[PBEsol] Ba2Pd4Sn3Bi (space group P-4m2): electronic density of states near the Fermi level (within about 0.4 eV) = 0.528 states/eV per atom
[PET-OMat-S (machine-learned potential)] Y₂GaTe (space group Cmcm, #63): modulus of rigidity (Hill average) = 37.50 GPa, Young's modulus (Voigt–Reuss–Hill average) = 93.69 GPa, Poisson's ratio (Hill) = 0.249, polycrystalline longitudinal sound velocity = 4.379 km/s, polycrystalline shear wave velocity = 2.531 km/s, θD^el = 280.2 K
[r²SCAN+rVV10] Rb₂MnHgCl₆ (100) (space group Fm-3m, #225), 14.4 Å thick film (remark: not the ground state): net spin moment = 0.50 Bohr magnetons per atom
[r²SCAN+rVV10] KAg₂PSe₄ (space group I-42m, #121): reciprocal of the direction-averaged inverse hole effective mass = 0.424 m_e